{"compound": "CdHgS2", "space_group": "P3m1", "method": "PBEsol", "lattice constant a [Å]": 4.150, "lattice constant c [Å]": 6.751, "density [g/cm³]": 6.220, "mean distance to the nearest neighbour [Å]": 2.534, "shortest distance from S to its first shell of neighbours [Å]": 2.528, "longest distance from S to its first shell of neighbours [Å]": 2.552}
{"compound": "MgCdSi2P4", "space_group": "I-4", "system": "+2.4% biaxial strain in the (001) plane", "method": "HSE06", "lattice constant a [Å]": 5.836, "lattice constant c [Å]": 10.01, "density [g/cm³]": 3.085, "mean distance to the nearest neighbour [Å]": 2.341, "shortest distance from P to its first shell of neighbours [Å]": 2.258, "longest distance from P to its first shell of neighbours [Å]": 2.607}